Simulation summary

We ran r2SCAN+rVV10 on MgBe12C5N2 (space group R-3m) and found that its formation energy is -0.53 eV per atom.

We ran DFT (r2SCAN) on Sr₆CaMg₄O₅N₄ (space group R3̄m) and found that its net magnetic moment is 0.00 μB per atom.

When Ag₃₁N₁₆S₈O₁₆I (space group P1) is calculated with r2SCANh, the net magnetic moment is 0.00 μB per atom.

When Na7Bi2Nb5O21 (space group R3) is calculated with DFT (r2SCAN), the density is 4.93 g/cm³, the energy above competing phases is 27 meV/atom and the cohesive energy is 5.26 eV/atom.